r2SCAN with spin-orbit coupling, self-consistent gives CoMnCr2Te6 [P-31m] a self-consistent anisotropy constant K in r2SCAN of 0.67 MJ/m³ and a self-consistent anisotropy energy per magnetic atom in r2SCAN of 0.264 meV.
r2SCAN with spin-orbit coupling, self-consistent gives Co3Al2B2 [Cmmm] a self-consistent anisotropy constant K in r2SCAN of 0.16 MJ/m³ and a self-consistent anisotropy energy per magnetic atom in r2SCAN of 0.023 meV.
r2SCAN with spin-orbit coupling, self-consistent gives La3Mn2N5 [Immm] a self-consistent anisotropy constant K in r2SCAN of 1.11 MJ/m³ and a self-consistent anisotropy energy per magnetic atom in r2SCAN of 0.508 meV.
r2SCAN with spin-orbit coupling, self-consistent gives BaCr2ReO6 [P6322] a self-consistent anisotropy constant K in r2SCAN of 11.38 MJ/m³ and a self-consistent anisotropy energy per magnetic atom in r2SCAN of 3.440 meV.
r2SCAN with spin-orbit coupling, self-consistent gives Co2B [I4/mcm] a self-consistent anisotropy constant K in r2SCAN of -2.09 MJ/m³ and a self-consistent anisotropy energy per magnetic atom in r2SCAN of -0.168 meV.
r2SCAN with spin-orbit coupling, self-consistent gives WFe [P63/mmc] a self-consistent anisotropy constant K in r2SCAN of -19.87 MJ/m³ and a self-consistent anisotropy energy per magnetic atom in r2SCAN of -3.394 meV.
r2SCAN with spin-orbit coupling, self-consistent gives FeNi3 [P63/mmc] a self-consistent anisotropy constant K in r2SCAN of 0.49 MJ/m³ and a self-consistent anisotropy energy per magnetic atom in r2SCAN of 0.033 meV.
r2SCAN with spin-orbit coupling, self-consistent gives La3Mn2PN4 [P4/mmm] a self-consistent anisotropy constant K in r2SCAN of 0.68 MJ/m³ and a self-consistent anisotropy energy per magnetic atom in r2SCAN of 0.333 meV.